r2SCAN run on Na3U2NpS6 (C2/m, No. 12) finished: density of electronic states at ε_F = 0.085 per eV per atom
r2SCAN run on Ti3Nb2B6 (Cmmm, No. 65) finished: density of electronic states at ε_F = 0.32 per eV per atom
r2SCAN run on NdGa2 (P6/mmm, No. 191) finished: density of electronic states at ε_F = 0.40 per eV per atom
r2SCAN run on Sc5CuAu4 (P4/mmm, No. 123) finished: density of electronic states at ε_F = 0.59 per eV per atom
r2SCAN run on YNiSiN (P4/nmm, No. 129) finished: density of electronic states at ε_F = 0.40 per eV per atom
r2SCAN run on Ca8RhZn2 (C2/m, No. 12) finished: density of electronic states at ε_F = 0.95 per eV per atom
r2SCAN run on Ba2Rh2In (Immm) finished: density of electronic states at ε_F = 0.57 per eV per atom
r2SCAN run on GdFe4B (P6/mmm) finished: density of electronic states at ε_F = 0.39 per eV per atom